Computed values

DFT-r2SCAN run on Zr3AlC2 MAX phase in P6_3/mmc, #194 finished: bulk elastic modulus = 150 GPa